First-principles data

We ran PBEsol on Mn3Ir3Co3Pb2Si in Imm2 and found that its energy of mixing from MnIrCoPb and MnIrCoSi in the F-43m structure is -7.048 meV/atom, its Poisson's ratio (Hill average) is 0.380, its longitudinal speed of sound in a polycrystal is 4.423 km/s, its transverse speed of sound in a polycrystal is 1.944 km/s and its elastic Debye temperature is 271.0 K.